r2SCAN+rVV10 run on Bi_4 on clean β-Si₃N₄(0001), most stable isomer not lying flat on the surface (remark: the surface is metastable, as it has a lower form) finished: shortest Bi-Bi distance within the cluster = 3.02 Å, shortest distance to a surface N atom = 2.23 Å, net Bader charge on the cluster = 1.64 e, net Hirshfeld spin moment on the cluster = 0.0 μB, adhesion energy against the free cluster frozen in this shape (positive if bound) = 10.04 eV
HSE06 on r2SCAN geometries run on amorphous In-Zn oxide (In:Zn = 1:2), O atom (neighbours Zn at 1.97 Å (which has 4 O), Zn at 2.04 Å (4 O), Zn at 2.04 Å (4 O), In at 2.26 Å (5 O); 2.97 Å from the defect) at an O vacancy with one H 2.4 Å away (charge 0; as H on metal; the missing O was bonded to 2 In and 1 Zn; the metals nearest to the vacant site are In at 1.8 Å, Zn at 1.8 Å, In at 2.4 Å, In at 3.1 Å and Zn at 3.7 Å) (remark: not checked against measurements; a learned potential made the glass; this form is never the stable one in HSE06) finished: isotropic ¹⁷O hyperfine coupling = -43.8 MHz, principal ¹⁷O hyperfine value (smallest in size) = -28.6 MHz, principal ¹⁷O hyperfine value (middle in size) = -28.7 MHz, principal ¹⁷O hyperfine value (largest in size) = -74.3 MHz
r2SCAN on r2SCAN+rVV10 geometries run on bare a-Al₂O₃ surface, C atom (in C5H7O2; bonded to H and 2 C) of reacted acetylacetone (enol) (split into C5H7O2 (on Al) and H (on O)), coverage 0.90 × 10¹⁴ cm⁻² (remark: one small patch, and a learned potential made the glass; other products may be lower) finished: Bader charge of C (ground state) = 0.04 e, Bader charge of C (with the core hole, counting its charge) = -1.24 e, adsorbate's gain of Bader electrons with the core hole (which overstates the charge transfer) = 0.08
r2SCAN run on baddeleyite-type HfO₂, Sr–Ti defect pair (Sr_{Hf}–Ti_{Hf}), in the q = -2 charge state (remark: such values missed their lab check, which had only other elements) finished: initial-state Hf 4f binding-energy shift from the perfect crystal (one atom 3.0 Å from the defect's centre) = -0.38 eV, initial-state Hf 4f binding-energy shift from the perfect crystal (one atom 4.3 Å from the defect's centre) = -0.57 eV
transition-state theory on RPBE//r2SCAN+rVV10 run on Cl-Si(100) surface (2×1, 1 Cl on each dimer atom), etch step (*Si)2(*SiCl)SiCl + ClF(g) → (*Si)2SiClF + *SiCl2 (ClF breaking the Si-Si dimer bond), A_cell = 1.18 nm² (remark: r2SCAN+rVV10 missed its lab check on barriers; a lower path may exist; for an etchant aimed at that atom, though a free one may go elsewhere) finished: log10 of the rate of crossing the barrier in s⁻¹ (from the gas at 1 Torr, per free site, 25 °C) = -16.6, log10 of the rate of crossing the barrier in s⁻¹ (from the gas at 1 Torr, per free site, 250 °C) = -8.4, log10 of the rate of crossing the barrier in s⁻¹ (from the gas at 1 Torr, per free site, 600 °C) = -3.9
ωB97M-V//r2SCAN+rVV10 run on α-cristobalite SiO₂(101) surface with a single-silanol density of 4.9 nm⁻², reaction O-Ru(C5H5)(CO)2* + H2O → O-Ru(OH)(CO)2* + CpH (co-reactant's ligand exchange; following O-H* + RuCpEt(CO)2 → O-Ru(C5H5)(CO)2* + C2H6; the grafted Ru is bonded to one O of the surface), in-plane supercell area 1.63 nm² (remark: r2SCAN+rVV10 missed its lab check on barriers; the path ends above the lowest product, and the step's own rise may be far lower) finished: overall barrier (largest rise from any state to a later one, desorption included) = 3.36 eV
r2SCAN run on Al₃Nb [I4/mmm], Cl interstitial, additional low-energy Cl_i geometry, neighbours Al ×3 and Nb ×2, nearest pristine-lattice Al site at 1.35 Å finished: vibrational energy ħω of Cl in the fixed host (lowest of three modes) = 20 meV, vibrational energy ħω of Cl in the fixed host (middle of three modes) = 55 meV, vibrational energy ħω of Cl in the fixed host (highest of three modes) = 57 meV
r2SCAN+rVV10 run on clean (0001) surface of ruthenium, band of the Si-F stretch of F bonded to Ru and Si (mixed with the Si-F stretch of F bonded to Si; one mode per cell) at the reacting site before the step F* + SiF3* → SiF4 (earlier: SiF4 dissociates at its bond to F), 1.0 nm² per periodic cell finished: mean length of the stretching bonds = 1.646 Å, Cartesian force constant between the bond's two atoms (along the bond) = 19.9 eV/Å², share of the named motion in the band = 76 %